Simulation summary

* CsLa2Ag3S5 (Cmcm): r2SCAN+rVV10 electron mass (along b) 0.31 m_e, electron mass (along a) 0.35 m_e, electron mass (along c) 0.36 m_e
* Bi2SrSe4 (R-3m): r2SCAN+rVV10 electron mass (in the ab plane) 0.17 m_e, electron mass (along c) 1.2 m_e
* BeCs3Cl5 (I4/mcm): r2SCAN+rVV10 electron mass (in the ab plane) 0.40 m_e, electron mass (along c) 0.39 m_e
* Au2TlRbS2 (Amm2): r2SCAN+rVV10 electron mass (along c) 0.27 m_e, electron mass (along a) 0.72 m_e, electron mass (along b) 1.5 m_e
* Sr3KBr7 (C2/m): r2SCAN+rVV10 electron mass (at 3° from [10−1]) 0.36 m_e, electron mass (along b) 0.40 m_e, electron mass (at 12° from [101]) 0.41 m_e
* VFe3Zn2O8 (C2/m): r2SCAN+U electron mass (along b) 1.2 m_e, electron mass (along a) 3.2 m_e
* OsTe2Cl12 (P-1): r2SCAN+rVV10 electron mass (at 14° from b) 9.2 m_e, electron mass (at 24° from [11−1]) 22 m_e
* BaBe2(PO4)2 (P-3m1): DFT-r2SCAN electron mass (in the ab plane) 0.73 m_e, electron mass (along c) 0.62 m_e
* C12H15Cl2NO4 (P-1): r2SCAN+rVV10 electron mass (at 10° from a) 47 m_e
* RaPH (R3m): r2SCAN+rVV10 electron mass (in the ab plane) 0.53 m_e, electron mass (along c) 0.41 m_e
* FeK2O4 (Pnma): r2SCAN+U electron mass (along b) 2.4 m_e, electron mass (along c) 7.0 m_e
* Al2Zn5S8 (I-4m2): DFT-r2SCAN electron mass (in the ab plane) 0.24 m_e, electron mass (along c) 0.27 m_e
* Mg2AgCs3Br8 (P-3m1): r2SCAN+rVV10 electron mass (in the ab plane) 0.38 m_e, electron mass (along c) 0.54 m_e
* SnGaInO5 (P2/m): DFT-r2SCAN electron mass (along b) 0.23 m_e, electron mass (at 3° from [101]) 0.27 m_e, electron mass (at 2° from [10−1]) 0.28 m_e
* InPbRbCl6 (P-31c): r2SCAN+rVV10 electron mass (in the ab plane) 2.3 m_e, electron mass (along c) 2.5 m_e
* PuMnCa2O6 (R-3): r2SCAN+U electron mass (in the ab plane) 1.7 m_e, electron mass (along c) 1.6 m_e
* CdTe (P42/mnm): r2SCAN+rVV10 electron mass (in the ab plane) 0.12 m_e, electron mass (along c) 0.10 m_e [experiment: CdTe (F-43m): electron mass 0.096 m_e (298 K, density-of-states); CdTe (zincblende, F-43m): electron mass 0.1 m_e (300 K)]
* BaYAgSe3 (Cmcm): r2SCAN+rVV10 electron mass (along a) 0.40 m_e, electron mass (along b) 0.99 m_e, electron mass (along c) 1.1 m_e
* Ag5PmBa2S6 (C2/m): DFT-r2SCAN electron mass (along b) 0.34 m_e, electron mass (at 15° from a) 0.61 m_e, electron mass (at 15° from the normal to the ab plane) 2.5 m_e
* NbYON2 (Pmc21): DFT-r2SCAN electron mass (along c) 0.68 m_e, electron mass (along a) 1.0 m_e, electron mass (along b) 9.7 m_e
* AgSiF5 (C2/c): DFT-r2SCAN electron mass (at 2° from c) 0.58 m_e, electron mass (at 2° from the normal to the bc plane) 0.65 m_e, electron mass (along b) 0.66 m_e
* ThAsO4Cl (C2/m): DFT-r2SCAN electron mass (along b) 1.8 m_e, electron mass (along c) 1.9 m_e, electron mass (normal to the bc plane) 10 m_e
* C12H22N2O2S2 (P-1): r2SCAN+rVV10 electron mass (at 8° from the normal to the ab plane) 5.2 m_e, electron mass (at 21° from the normal to the bc plane) 9.8 m_e, electron mass (at 15° from [1−10]) 14 m_e
* natisite-type TiLi2SiO5: DFT-r2SCAN electron mass (in the ab plane) 2.3 m_e, electron mass (along c) 8.6 m_e
* RhIn3Na3O8 (R-3m): DFT-r2SCAN electron mass (in the ab plane) 3.2 m_e
* Sr2LiNaBr6 (R3): r2SCAN+rVV10 electron mass (in the ab plane) 0.35 m_e, electron mass (along c) 0.37 m_e
* LaK3Sb2O6 (P-3m1): DFT-r2SCAN electron mass (in the ab plane) 0.82 m_e, electron mass (along c) 1.9 m_e
* Ag2BaSe2 (C2/c): r2SCAN+rVV10 electron mass (along b) 0.17 m_e, electron mass (at 5° from the normal to the bc plane) 0.28 m_e, electron mass (at 5° from c) 0.63 m_e
* Sr2CoB2O6 (C2/m): r2SCAN+U electron mass (at 11° from the normal to the bc plane) 24 m_e, electron mass (at 11° from c) 43 m_e
* ReRb2H9 (P-62m): DFT-r2SCAN electron mass (in the ab plane) 3.7 m_e, electron mass (along c) 0.93 m_e
* AsS (Pbcn): r2SCAN+rVV10 electron mass (along b) 0.15 m_e, electron mass (along c) 1.3 m_e, electron mass (along a) 1.3 m_e
* C7H7NO3 (P-1): r2SCAN+rVV10 electron mass (at 26° from the normal to the bc plane) 1.2 m_e, electron mass (at 13° from [110]) 3.1 m_e, electron mass (at 8° from the normal to the ab plane) 32 m_e